compound  case  method  remark  result
theta-alumina  O vacancy, O site with 3 Al ligands, mean bond length 1.83 Å, net spin moment 0 μB when the charge is +2 and 1 μB when it is +1  HISS  one charge is never the lowest (negative U); one vibration describes it poorly; such barriers missed their lab check, and real ones can be far lower  classical capture barrier from the configuration-coordinate curves (electron capture at charge +2) 0.61 eV; Marcus capture barrier (electron capture at charge +2) 0.10 eV; classical capture barrier from the configuration-coordinate curves (hole capture at charge +1) 0.70 eV; Marcus capture barrier (hole capture at charge +1) 0.35 eV
gallium nitride (GaN)  Ta in an interstitial position, spin magnetic moments of 0 and 1 μB in charge states +5 and +4, respectively  HISS  the same atoms are lower as another defect; an unsure charge correction; from an extrapolated curve; such barriers missed their lab check, and real ones can be far lower  classical capture barrier from the configuration-coordinate curves (electron capture at charge +5) 1.55 eV